Simulation summary

BiSb3SeTe5 (space group Cm), neutral Te on the Sb site (TeSb) (site 2 of 3), 30-atom supercell, referenced to the pure elements / PBE+D3(BJ) / formation energy 0.8 eV